r²SCAN gives Ni<sub>2</sub>SiP in Pbca, No. 61 an E<sub>form</sub> of -0.46 eV/atom.
r²SCAN0 gives Rb<sub>16</sub>MgHg<sub>7</sub>F<sub>32</sub> in Pmmm, No. 47 an E<sub>form</sub> of -2.54 eV/atom.